Crystal; Space group; Theory; V/N [Å^3/atom]
Nb2CN; Cmc21; PBEsol; 11.0
MgSc2Te4; R-3m; HSE06+D3; 29.0
HfZr2Ru3; P4/mmm; SevenNet-l3i5 (machine-learned potential); 17.5
SiCN2; Pmn21; r2SCAN; 8.9